Simulation summary

| Crystal | System | Method | Remark | Result |
|---|---|---|---|---|
| Cu2O(100) with 5.6 bridging OH per nm² (a model of copper's native oxide), carrying the product of O-H* + Ru(dmpd)2 → O-Ru(dmpd)* + Hdmpd | reaction Ru(dmpd)* + H2 → RuH* + Hdmpd, 1.43 nm² cell, gas at 10 Pa | transition-state theory on HSE06-D3(BJ)//r2SCAN+rVV10 | not checked against measurements; a bond of the adsorbed molecule is much longer than in the gas; a spin crossing wasn't calculated; the precursor's own reaction is doubtful; the reference surface relaxed to a lower form | Arrhenius activation energy Ea with the adsorbed state as initial state, T = 250 °C 0.21 eV; base-10 logarithm of the unimolecular rate constant from the adsorbed state in s⁻¹ at 250 °C 11.3; log10 of the site-normalized forward reaction rate in s⁻¹ at 250 °C, treating the reaction as irreversible 1.1 |
| clean copper (111) surface | reaction SiH2(NEt2)2 → C8H21N2Si* + H* (by C-H scission; SiH2(NEt2)2 = bis(diethylamino)silane) at a full inhibitor layer of aniline (bound by aniline → C6H6N* + ½ H2; 5.4 per nm²), 1.48 nm² cell, gas at 10 Pa | transition-state theory on rev-vdW-DF2//r2SCAN+rVV10 | not checked against measurements; a surface atom is drawn up, over an unknown barrier; from a constrained structure, not a true saddle; with estimated vibrations | Arrhenius activation energy Ea with the adsorbed state as initial state, T = 250 °C 2.47 eV; base-10 logarithm of the unimolecular rate constant from the adsorbed state in s⁻¹ at 250 °C -11.6; log10 γ (γ = reaction probability per collision) at 250 °C -26.7 |
| (110) face of tungsten with a half monolayer of atomic oxygen adsorbed in threefold hollow positions (2×1 periodicity) | reaction [C4H9S]* + Ru(EtCp)2 → EtCp* + [C4H9S]Ru(EtCp) (Ru(EtCp)2 = bis(ethylcyclopentadienyl)ruthenium) at a full inhibitor layer of butanethiol (bound by BuSH → C4H9S* + ½ H2; 5.3 per nm²), less one molecule per cell,, 1.70 nm² cell, gas at 10 Pa | transition-state theory on rev-vdW-DF2//r2SCAN+rVV10 | not checked against measurements; a lower path may exist; from a constrained structure, not a true saddle; the reference layer relaxed to a lower form; with estimated vibrations | Arrhenius activation energy Ea with the adsorbed state as initial state, T = 250 °C 4.82 eV; base-10 logarithm of the unimolecular rate constant from the adsorbed state in s⁻¹ at 250 °C -33.0; log10 γ (γ = reaction probability per collision) at 250 °C -46.0 |
| OH-terminated amorphous HfO2 (6.7 OH nm⁻²) | reaction O-H* + GaMe3 → O-GaMe2* + CH4 (GaMe3 = trimethylgallium) at a full inhibitor layer of butanethiol (bound by BuSH + OH* → C4H9S* + H2O; 3.3 per nm²), less one molecule per cell,, 1.19 nm² cell, gas at 10 Pa | transition-state theory on rev-vdW-DF2//r2SCAN+rVV10 | not checked against measurements; one patch of a glass that a learned potential made; with estimated vibrations | Arrhenius activation energy Ea with the adsorbed state as initial state, T = 250 °C 0.86 eV; base-10 logarithm of the unimolecular rate constant from the adsorbed state in s⁻¹ at 250 °C 4.8; lg(k_rev/s⁻¹), T = 250 °C 1.9; Arrhenius activation energy for desorption of the gaseous product at 250 °C 0.01 eV; decadic logarithm of the rate constant for release of the gaseous product from the surface in s⁻¹ at 250 °C 12.5; log10 γ (γ = reaction probability per collision) at 250 °C -6.6 |
| β-Si3N4(0001) with 6.0 OH and 6.0 NH per nm², carrying the product of O-H* + Mo(NtBu)2(NMe2)2 → O-Mo(NtBu)2(NMe2)* + HNMe2 | reaction Mo(NtBu)2(NMe2)* + H2 → MoH(NtBu)2* + HNMe2, 1.50 nm² cell, gas at 10 Pa | transition-state theory on ωB97M-V//r2SCAN+rVV10 | not checked against measurements; the adsorbed and transition states count from slightly different forms of the surface; the precursor's own reaction is doubtful; the reference surface relaxed to a lower form; the slab has a lower form | Arrhenius activation energy Ea with the adsorbed state as initial state, T = 250 °C 1.55 eV; base-10 logarithm of the unimolecular rate constant from the adsorbed state in s⁻¹ at 250 °C -4.5 |
| bare TiN(100) | reaction [C2H5S2]* + Ru(EtCp)2 → EtCp* + [C2H5S2]Ru(EtCp)* (Ru(EtCp)2 = bis(ethylcyclopentadienyl)ruthenium) at a full inhibitor layer of 1,2-ethanedithiol (bound by ethanedithiol → C2H5S2* + ½ H2; 3.4 per nm²), less one molecule per cell,, 1.78 nm² cell, gas at 10 Pa | transition-state theory on r2SCAN+rVV10 | not checked against measurements; an unconfirmed saddle; other bonds change too; the reference layer relaxed to a lower form; with estimated vibrations | Arrhenius activation energy Ea with the adsorbed state as initial state, T = 250 °C 2.15 eV; log10 A (s⁻¹), reaction from the adsorbed state, 250 °C 13.5; base-10 logarithm of the unimolecular rate constant from the adsorbed state in s⁻¹ at 250 °C -7.2; lg(k_rev/s⁻¹), T = 250 °C 3.7; log10 of the site-normalized forward reaction rate in s⁻¹ at 250 °C, treating the reaction as irreversible -10.4 |
| OH-terminated amorphous SiO2 (4.1 OH nm⁻²) | reaction O-H* + Mo(MeCp)(CO)2(NO) → O-Mo(CO)2(NO)* + MeCpH (Mo(MeCp)(CO)2(NO) = dicarbonyl(methylcyclopentadienyl)(nitrosyl)molybdenum) at a full inhibitor layer of bis(dimethylamino)dimethylsilane (bound by SiMe2(NMe2)2 + H* → SiC4H12N* + C2H7N; 2.1 per nm²), 1.45 nm² cell, gas at 10 Pa | transition-state theory on optB88-vdW//r2SCAN+rVV10 | not checked against measurements; from a constrained structure, not a true saddle; one patch of a glass that a learned potential made; the slab has a lower form; with estimated vibrations | Arrhenius activation energy Ea with the adsorbed state as initial state, T = 250 °C 1.80 eV; base-10 logarithm of the unimolecular rate constant from the adsorbed state in s⁻¹ at 250 °C -4.5; lg(k_rev/s⁻¹), T = 250 °C 3.6; log10 γ (γ = reaction probability per collision) at 250 °C -13.7 |
| Si(100)-(2×1), with one H on each dimer atom, carrying the product of Si-H* + Ru(EtCp)(dmpd) → Si-Ru(EtCp)* + Hdmpd | reaction Ru(EtCp)* + H2 → RuH* + EtCpH, 1.18 nm² cell, gas at 10 Pa | transition-state theory on HSE06-D3(BJ)//r2SCAN+rVV10 | not checked against measurements; the reference surface relaxed to a lower form; the saddle may be that of another motion | Arrhenius activation energy Ea with the adsorbed state as initial state, T = 250 °C 0.43 eV; base-10 logarithm of the unimolecular rate constant from the adsorbed state in s⁻¹ at 250 °C 6.9; log10 of the site-normalized forward reaction rate in s⁻¹ at 250 °C, treating the reaction as irreversible 2.3 |
| clean ruthenium (0001) surface | reaction Cu(dmap)2 → C10H23CuN2O2* + H* (by C-H scission; Cu(dmap)2 = bis(1-dimethylamino-2-propoxo)copper), 1.57 nm² cell, gas at 10 Pa | transition-state theory on optB88-vdW//r2SCAN+rVV10 | r2SCAN+rVV10 missed its lab check on sticking probabilities; other bonds change too; the adsorbed molecule has a nearly broken bond | Arrhenius activation energy Ea with the adsorbed state as initial state, T = 250 °C 0.73 eV; base-10 logarithm of the unimolecular rate constant from the adsorbed state in s⁻¹ at 250 °C 5.5 |
| clean platinum (111) surface | reaction MoO2Cl2 → MoO2Cl* + Cl* at a full inhibitor layer of pyridine (bound by pyridine → C5H4N* + ½ H2; 4.2 per nm²), 1.67 nm² cell, gas at 10 Pa | transition-state theory on rev-vdW-DF2//r2SCAN+rVV10 | not checked against measurements; from a constrained structure, not a true saddle; the adsorbed precursor is ionized, so this holds only at about one per cell; the inhibitors move aside, over an unknown barrier; the top may be a constrained point on the way into the layer; with estimated vibrations | Arrhenius activation energy Ea with the adsorbed state as initial state, T = 400 °C 0.93 eV; base-10 logarithm of the unimolecular rate constant from the adsorbed state in s⁻¹ at 400 °C 5.7; log10 of the site-normalized forward reaction rate in s⁻¹ at 400 °C, treating the reaction as irreversible -1.5 |
| (0001) facet of wurtzite-type ZnO bearing 5.6 bridging hydroxyl (OH) groups per square nanometer | reaction O-H* + Ru(EtCp)2 → O-Ru(EtCp)* + EtCpH (Ru(EtCp)2 = bis(ethylcyclopentadienyl)ruthenium), 1.08 nm² cell, gas at 10 Pa | transition-state theory on r2SCAN+rVV10 | this method missed its lab check on sticking probabilities; a higher saddle may lie on the way; the polar slab has an unscreened field | Arrhenius activation energy Ea with the adsorbed state as initial state, T = 250 °C 1.76 eV; log10 A (s⁻¹), reaction from the adsorbed state, 250 °C 12.4; base-10 logarithm of the unimolecular rate constant from the adsorbed state in s⁻¹ at 250 °C -4.6; lg(k_rev/s⁻¹), T = 250 °C 9.3; log10 γ (γ = reaction probability per collision) at 250 °C -13.3 |
| amorphous MoO3 surface bearing 4.1 OH groups per square nanometer, a model of the native oxide on Mo metal | reaction [C2H3O2]* + MoO2Cl2 → Cl* + [C2H3O2]MoO2Cl* at a full inhibitor layer of acetic acid (bound by AcOH + OH* → C2H3O2* + H2O; 4.1 per nm²), 1.46 nm² cell, gas at 10 Pa | transition-state theory on r2SCAN+rVV10 | not checked against measurements; a structure isn't fully relaxed; from a constrained structure, not a true saddle; one patch of a glass that a learned potential made; the reference layer relaxed to a lower form; with estimated vibrations | Arrhenius activation energy Ea with the adsorbed state as initial state, T = 400 °C 0.73 eV; log10 A (s⁻¹), reaction from the adsorbed state, 400 °C 13.2; base-10 logarithm of the unimolecular rate constant from the adsorbed state in s⁻¹ at 400 °C 7.7; lg(k_rev/s⁻¹), T = 400 °C 6.9; log10 of the site-normalized forward reaction rate in s⁻¹ at 400 °C, treating the reaction as irreversible -0.7 |